According to PET-OMAD-S+D3(BJ) (machine-learned potential), ordered AlTe0.25Se0.25S0.5 (P3m1) has a single-crystal elastic constant C44 of 11.46 GPa. According to PBE, Au4PbSnP4 (Amm2) has a formation energy per atom of -0.15 eV atom⁻¹.